Calculated properties

a (110)-oriented ZrTaRu2SbTe surface (P-4m2) was studied in r²SCAN, where its surface energy equals 1.92 J/m2.
Rb2GdScO4 (P2/c) was studied in r²SCAN, where its shear modulus equals 54 GPa and its Young's modulus equals 136 GPa.